1. ZnVO<sub>3</sub> [#63]: vdW-DF maximum local spin moment 0.995 Bohr magnetons
2. GaBNP [#187], +1% biaxial strain in the (0001) plane, other dimensions held: PBE+D3(BJ) m<sub>e</sub>* 0.23 m_e
3. PtNi3 [P2/m], at 4 GPa: GGA-PBE maximum first-shell Ni–neighbour separation r<sub>max</sub> 3.085 angstrom, relative volume change -1.935 %
4. Cu<sub>3</sub>Zn<sub>2</sub> [#166], +3% biaxial strain in the (0001) plane: GGA-PBE lattice constant a 2.721 angstrom, unit cell dimension c 31.42 angstrom, ρ 7.947 g/cc, mean distance to the closest neighbouring atom 2.575 angstrom, shortest center-to-vertex distance in the Cu coordination polyhedron 2.552 angstrom, maximum first-shell Cu–neighbour separation r<sub>max</sub> 2.721 angstrom
5. Y<sub>2</sub>Sc<sub>5</sub>N<sub>7</sub> [#166]: PET-MAD-S 1.6 (machine-learned potential) average volume per atom 12 Å³ per atom
6. zinc blende InP [#216], +1% uniaxial strain along [111]: HSE calculated energy band gap 1.2 eV; vs experiment: unstrained InP (F-43m): band gap = 1.34 eV (298 K)
7. ordered HgSe<sub>0.75</sub>Te<sub>0.25</sub> [#8]: PET-MAD-S 1.6 (machine-learned potential) (remark: without LO-TO splitting) top zone-centre optical mode 170 cm-1
8. CoCl<sub>2</sub>, sheet, -1.5% uniaxial strain along a shortest lattice vector: GGA-PBEsol magnetization M 1.0 Bohr magnetons per atom
9. Re2 S3 Te1 [No. 156]: GGA-PBEsol (remark: doubtful: it includes the strain energy of another functional's geometry) formation energy -0.2 eV per atom
10. Hf<sub>2</sub>P<sub>3</sub>I<sub>3</sub> [#6], -1% biaxial strain in the (001) plane: PBE+D3(BJ) lattice constant a 7.774 angstrom, b 3.621 angstrom, unit cell dimension c 8.815 angstrom, ρ 6.029 g/cc, mean distance to the closest neighbouring atom 2.542 angstrom, shortest center-to-vertex distance in the P coordination polyhedron 2.197 angstrom
11. tetrataenite (NiFe), +1% biaxial strain in the (001) plane, other dimensions held: EAM (force field) energy relative to the unstrained structure 4.207 meV/atom, mean biaxial stress (tension positive) 6.318 GPa
12. BaSr<sub>2</sub>Nb<sub>3</sub>O<sub>9</sub> [#123], -0.75% biaxial strain in the (001) plane: GGA-PBEsol average volume per atom 13 Å³ per atom